{"compound": "FeAlN2", "space_group": "P-4m2, No. 115", "method": "r2SCAN", "bulk modulus [GPa]": 192}
{"compound": "BaMn2Sn2", "space_group": "I4/mmm", "method": "r2SCAN", "volume [Å³ per atom]": 27}
{"compound": "Y2MgAg6", "space_group": "I4/mmm, No. 139", "method": "r2SCAN", "root-mean-square Fermi velocity [10⁵ m/s]": 7.11, "plasma frequency along a [eV]": 5.03, "plasma frequency along b [eV]": 5.03, "plasma frequency along c [eV]": 4.13}
{"compound": "Ga16W2O24Se3S", "space_group": "Cm, No. 8", "method": "HSE06+D3", "computed band gap [eV]": 2.1}
{"compound": "CoNi3P8", "space_group": "R-3, No. 148", "system": "spin-orbit: if heavy", "method": "r2SCAN", "logarithmic mean energy of the phonons that couple in r2SCAN, with any correction for spin-orbit coupling [meV]": 28.6, "London penetration depth without defects in r2SCAN, with any correction for spin-orbit coupling [nm]": 68, "coherence length without defects in r2SCAN, with any correction for spin-orbit coupling [nm]": 188, "spread of the superconducting gap over the Fermi surface in r2SCAN, with any correction for spin-orbit coupling [%]": 33, "product of λ and the phonons' mean square energy in r2SCAN, with any correction for spin-orbit coupling [meV²]": 587}
{"compound": "BaPtGe", "space_group": "P213, No. 198", "method": "r2SCAN", "energy of formation [eV per atom]": -1.0}
{"compound": "Fe5Co5Al6Si4", "space_group": "I-4, No. 82", "method": "r2SCAN", "density [g/cm³]": 6.55, "energy above competing phases [meV/atom]": 10, "cohesive energy [eV/atom]": 4.77, "states at Fermi level [per eV per atom]": 0.11}
{"compound": "Li3YSb2", "space_group": "P-3m1, No. 164", "method": "r2SCAN+rVV10", "energy of formation [eV per atom]": -1.0}